Calculated properties

| compound | space group | case | functional | remark | net magnetic moment [μB/atom] |
|---|---|---|---|---|---|
| perovskite CaFeO3(100) | #62 | t_film = 10.5 Å | PBEsol | - | 0.65 |
| CrCuMn2O4F4 | Immm | - | BEEF-vdW | - | 0.87 |
| Fe5 Nb1 V4(110) | #123 | t_film = 5.9 Å | r2SCAN | doubtful | 0.27 |
| Co1 Pd1 Ti2(110) | #123 | t_film = 9.9 Å | r2SCAN | doubtful | 0.07 |
| FeCo4Ni2 | R3m | (11-20) surface, 3.7 Å film | r2SCAN | - | 1.81 |
| Fe1 O6 Pb2 Ta1(100) | #87 | t_film = 11.2 Å | rMS-RPBEl | not the ground state | 0.50 |
| Co2 Cu1 Pt3 | #123 | - | r2SCAN | - | 0.84 |
| Co2 N1(11-20) | #162 | t_film = 9.3 Å | PBEsol | - | 0.18 |
| wolframite-type FeWO4(001) | - | t_film = 7.4 Å | PBEsol | - | 0.67 |
| full-Heusler MnRu2Sb | - | - | TM | - | 1.01 |
| Fe2Al | P-3m1 | (0001) surface, 10.2 Å film | r2SCAN | - | 1.70 |
| Cu1 Ni2(001) | #15 | t_film = 10.1 Å | HSEsol | doubtful: the cells may be in different spin or electronic states, so their differences needn't come from the stated change | 0.58 |
| Mg2NiBr6 | C2/m | - | HSE06+D3 | - | 0.22 |
| Mg4 Mn1 Pd5(110) | #123 | t_film = 6.4 Å | HSE06 | not the ground state | 0.45 |
| Ag3 Mn1 S4(100) | #121 | t_film = 8.4 Å | PBEsol | - | 0.25 |
| RbVBr3 | - | (10-10) film, about 13 Å thick | HSE06 | - | 0.60 |
| RbCrSe2 | R3m | - | r2SCAN+rVV10 | - | 0.75 |
| Cl3 Co1 K1 | - | (10-10)-oriented film, around 12 Å in thickness, indices relative to the ordered structure's axes, outermost K exchanged for Rb | HISS | - | 0.60 |
| Ru2CoNi3 | P3m1 | (11-20) surface, 6.5 Å film | PBEsol | - | 0.55 |
| Al4 Co4 Rh2 Ru2 Ta3 Ti1 | #42 | - | PBEsol | - | 0.21 |
| Ba2 S1 Se3 V1 | #4 | - | r2SCAN | - | 0.14 |
| Cr3 Fe1 Ta2 | #166 | - | MS1 | - | 0.51 |
| Nd1 P2 Rh2 | #129 | - | BEEF-vdW | - | 0.69 |
| Au3 Mn1(100) | #139 | t_film = 8.0 Å | LDA | - | 1.06 |